compound; symmetry; case; theory; remark; direct MPE hole capture cross section at 300 K (initial charge -1) [cm²]
IGZO (InGaZnO4); P2/m; Li atom occupying a Zn lattice site, with its cations ordered, net spin 1 μB at charge 0 and 0 μB at charge -1; HISS + one-dimensional multiphonon theory with HSE06 coupling; "from an extrapolated curve; other routes probably dominate; near or past the s-wave limit, so it only shows fast capture; such values missed their lab check badly, and real capture can be far faster"; 8.3e-15